Simulation summary

According to r2SCAN, niobium diffusing interstitially in orthorhombic molybdenum hemicarbide (Mo2C) (Pbcn, no. 60) (axes a < c < b) (remark: not checked against measurements) has an Em along [20-1] of 1.50 eV, a 3D migration barrier of 1.58 eV, a formation energy of the highest transition state for Nb migration, referenced to bulk Nb of 6.51 eV, an E_int − E_min, with E_int for the true interstitial and E_min for the lowest-energy form, on a host site of 0.67 eV and a migration barrier for purely interstitial diffusion, without occupying a host lattice site of 0.91 eV.